Computed values

Calculations on monoclinic SrBiAlS4 [P21/m, No. 11] with r2SCAN+rVV10 yield an electron effective mass of 0.83 m_e.
Calculations on Na2LiMgH5 [Cmc21] with DFT-r2SCAN yield an electron effective mass of 0.88 m_e.
With DFT-r2SCAN, we obtain for trigonal Tl3Bi(PO4)2 [P-3m1, No. 164] an electron effective mass of 1.10 m_e.
Calculations on γ-(NH4)2SiF6 with r2SCAN+rVV10 yield an electron effective mass of 0.55 m_e.
Calculations on monoclinic SrSn2F6 [C2/c, No. 15] with DFT-r2SCAN yield an electron effective mass of 1.10 m_e.
With DFT-r2SCAN, we obtain for Ti3W2O12 [Pbcn] an electron effective mass of 1.20 m_e.
Calculations on AgAsS3 [Pnma] with r2SCAN+rVV10 yield an electron effective mass of 1.30 m_e.
Calculations on orthorhombic Ba5As2O2 [Ima2, No. 46] with r2SCAN+rVV10 yield an electron effective mass of 0.36 m_e.
Calculations on Ba3Y2O5Br2 [I4/mmm] with DFT-r2SCAN yield an electron effective mass of 0.64 m_e.
With DFT-r2SCAN, we obtain for trigonal TbGaTeO6 [P312, No. 149] an electron effective mass of 0.48 m_e.
With DFT-r2SCAN, we obtain for trigonal MgGaIO6 [P-31c, No. 163] an electron effective mass of 0.47 m_e.
With r2SCAN+rVV10, we obtain for monoclinic TaSe2 [Pm, No. 6] an electron effective mass of 1.60 m_e.
With r2SCAN+rVV10, we obtain for tetragonal Sr4SBr6 [P42/nmc, No. 137] an electron effective mass of 0.37 m_e.
With r2SCAN+rVV10, we obtain for trigonal CeH2Cl [P-3m1, No. 164] an electron effective mass of 10.00 m_e.
Calculations on trigonal Li3GdSb2 [P-3m1, No. 164] with DFT-r2SCAN yield an electron effective mass of 0.35 m_e.
With r2SCAN+rVV10, we obtain for Ca6PN2I3 [C2/m] an electron effective mass of 0.61 m_e.